DFT results

Calculations on Sm on Ag's site in AgIn2PSe2 in I-4m2 (in the growth that favours it most) with r2SCAN+rVV10 with HSE06 band edges (remark: further charges may be stable) yield a charge-state +2 formation energy (EF at the VB maximum) of 0.44 eV, a charge-state +1 formation energy (EF at the VB maximum) of 1.26 eV and a charge-state 0 formation energy (EF at the VB maximum) of 2.11 eV.
Calculations on v_Dy in half-Heusler DyPtSb (optimal growth conditions for forming the defect) with r2SCAN with HSE06 band edges yield a charge-state 0 formation energy (EF at the VB maximum) of 2.21 eV, a charge-state -1 formation energy (EF at the VB maximum) of 2.23 eV, a charge-state -2 formation energy (EF at the VB maximum) of 2.27 eV and a charge-state -3 formation energy (EF at the VB maximum) of 2.37 eV.
With r2SCAN with HSE06 band edges, we obtain for Al_Sn in stannite copper cadmium tin sulphide (optimal growth conditions for forming the defect) a charge-state 0 formation energy (EF at the VB maximum) of 0.88 eV and a charge-state -1 formation energy (EF at the VB maximum) of 0.94 eV.
Calculations on P_Se in ullmannite-type IrSbSe in P2_13 (optimal growth conditions for forming the defect) with r2SCAN with HSE06 band edges yield a charge-state 0 formation energy (EF at the VB maximum) of 1.50 eV and a charge-state -1 formation energy (EF at the VB maximum) of 1.51 eV.
Calculations on N_i in GaAl3N4 in Pmn2_1 (optimal growth conditions for forming the defect) with r2SCAN with HSE06 band edges yield a charge-state +3 formation energy (EF at the VB maximum) of 3.13 eV, a charge-state +2 formation energy (EF at the VB maximum) of 3.08 eV, a charge-state +1 formation energy (EF at the VB maximum) of 3.55 eV, a charge-state 0 formation energy (EF at the VB maximum) of 5.80 eV, a charge-state -1 formation energy (EF at the VB maximum) of 8.38 eV and a charge-state -2 formation energy (EF at the VB maximum) of 14.13 eV.
With r2SCAN with HSE06 band edges, we obtain for F_S in α-diterbium trisulfide (4c site (0.27, 0.25, 0.2), most favorable growth conditions for this defect) a charge-state +1 formation energy (EF at the VB maximum) of -1.16 eV and a charge-state 0 formation energy (EF at the VB maximum) of 0.14 eV.
With r2SCAN with HSE06 band edges, we obtain for v_Ag in AgCuCdSiS4 in I-4 (optimal growth conditions for forming the defect) a charge-state 0 formation energy (EF at the VB maximum) of 1.08 eV and a charge-state -1 formation energy (EF at the VB maximum) of 1.23 eV.
Calculations on Dy on K's site in KBH4 in P42/nmc (in equilibrium with the phases into which the crystal would decompose) with r2SCAN with HSE06 band edges yield a charge-state +2 formation energy (EF at the VB maximum) of -5.59 eV, a charge-state +1 formation energy (EF at the VB maximum) of -0.83 eV, a charge-state 0 formation energy (EF at the VB maximum) of 5.14 eV, a charge-state -1 formation energy (EF at the VB maximum) of 12.28 eV and a charge-state -2 formation energy (EF at the VB maximum) of 20.26 eV.
Calculations on Al_Ge in TlLaGeSe4 in Pbca (optimal growth conditions for forming the defect) with r2SCAN+rVV10 with HSE06 band edges yield a charge-state +1 formation energy (EF at the VB maximum) of 0.92 eV, a charge-state 0 formation energy (EF at the VB maximum) of 0.94 eV and a charge-state -1 formation energy (EF at the VB maximum) of 1.15 eV.
With r2SCAN+rVV10 with HSE06 band edges, we obtain for Al_Zn in La2MgZnTe5 in Cmc2_1 (optimal growth conditions for forming the defect) (remark: further charges may be stable) a charge-state +1 formation energy (EF at the VB maximum) of -0.84 eV and a charge-state 0 formation energy (EF at the VB maximum) of 0.49 eV.
Calculations on N_O in pyrochlore scandium pyrosilicate (Wyck. 8a, frac. coords. 0.12 0.12 0.12, most defect-favoring growth limit) with r2SCAN with HSE06 band edges yield a charge-state +2 formation energy (EF at the VB maximum) of 1.61 eV and a charge-state -1 formation energy (EF at the VB maximum) of 4.28 eV.
Calculations on v_S in Bi4Te3S3 in R3m (Wyck. 3a, frac. coords. 0 0 0.69, most defect-favoring growth limit) with r2SCAN+rVV10 with HSE06 band edges (remark: further charges may be stable) yield a charge-state +2 formation energy (EF at the VB maximum) of -0.28 eV and a charge-state 0 formation energy (EF at the VB maximum) of 1.11 eV.
Calculations on S_Se in CsSnSe3 in P-1 (2i site, fractional coordinates 0.23, 0.7, 0.21, growth regime where this defect forms most readily) with r2SCAN+rVV10 with HSE06 band edges yield a charge-state 0 formation energy (EF at the VB maximum) of 0.05 eV.
Calculations on La on Li's site in ferroelectric LiTaO3 in R3c (in the growth that favours it most) with r2SCAN with HSE06 band edges (remark: further charges may be stable) yield a charge-state +2 formation energy (EF at the VB maximum) of -6.84 eV and a charge-state +1 formation energy (EF at the VB maximum) of -2.01 eV.
With r2SCAN with HSE06 band edges, we obtain for Si_Ga in GaAlF6 in R-3 (optimal growth conditions for forming the defect) (remark: further charges may be stable) a charge-state +1 formation energy (EF at the VB maximum) of -5.19 eV and a charge-state 0 formation energy (EF at the VB maximum) of 2.08 eV.
With r2SCAN with HSE06 band edges, we obtain for N_i in La2GaN3 in C2/c (atomic chemical potentials pinned by the products of host decomposition) (remark: further charges may be stable) a charge-state +3 formation energy (EF at the VB maximum) of -0.05 eV, a charge-state +2 formation energy (EF at the VB maximum) of 0.92 eV, a charge-state +1 formation energy (EF at the VB maximum) of 1.88 eV, a charge-state 0 formation energy (EF at the VB maximum) of 2.95 eV, a charge-state -1 formation energy (EF at the VB maximum) of 4.00 eV and a charge-state -2 formation energy (EF at the VB maximum) of 6.96 eV.
Calculations on H_i in ZnSb2O6 (zinc antimonate) in P4_2/mnm (optimal growth conditions for forming the defect) with r2SCAN with HSE06 band edges yield a charge-state +1 formation energy (EF at the VB maximum) of -1.97 eV and a charge-state 0 formation energy (EF at the VB maximum) of 0.77 eV.
Calculations on Pr_Zn in Mg4ZnSe5 in R3m (optimal growth conditions for forming the defect) with r2SCAN+rVV10 with HSE06 band edges (remark: further charges may be stable) yield a charge-state +1 formation energy (EF at the VB maximum) of -0.71 eV, a charge-state 0 formation energy (EF at the VB maximum) of 2.23 eV and a charge-state -1 formation energy (EF at the VB maximum) of 5.53 eV.
With r2SCAN with HSE06 band edges, we obtain for W_i in cubic gallium monoarsenide (optimal growth conditions for forming the defect) a charge-state +4 formation energy (EF at the VB maximum) of 4.95 eV, a charge-state +2 formation energy (EF at the VB maximum) of 3.96 eV, a charge-state +1 formation energy (EF at the VB maximum) of 4.32 eV and a charge-state 0 formation energy (EF at the VB maximum) of 5.17 eV.
Calculations on v_O in K5AgO2S in P4/mmm (optimal growth conditions for forming the defect) with r2SCAN+rVV10 with HSE06 band edges (remark: further charges may be stable) yield a charge-state +1 formation energy (EF at the VB maximum) of -0.02 eV and a charge-state 0 formation energy (EF at the VB maximum) of 1.28 eV.
With r2SCAN+rVV10 with HSE06 band edges, we obtain for Cl_Se in AgBiP2Se6 in R-3 (18f site at (0.0, 0.37, 0.63), most favorable growth conditions for the defect) (remark: further charges may be stable) a charge-state +1 formation energy (EF at the VB maximum) of 0.09 eV and a charge-state -1 formation energy (EF at the VB maximum) of 1.74 eV.
With r2SCAN with HSE06 band edges, we obtain for Li_Ca in Aurivillius-phase calcium bismuth tantalate in Cmc2_1 (optimal growth conditions for forming the defect) a charge-state +1 formation energy (EF at the VB maximum) of 1.49 eV and a charge-state -1 formation energy (EF at the VB maximum) of 2.42 eV.
Calculations on Mg_Cu in stannite-type Cu2HgSnS4 (optimal growth conditions for forming the defect) with r2SCAN with HSE06 band edges yield a charge-state +1 formation energy (EF at the VB maximum) of 0.05 eV and a charge-state 0 formation energy (EF at the VB maximum) of 0.74 eV.
Calculations on Ag_Mg in Ag2MgSiS4 in I-4 (optimal growth conditions for forming the defect) with r2SCAN with HSE06 band edges (remark: further charges may be stable) yield a charge-state -1 formation energy (EF at the VB maximum) of 1.27 eV.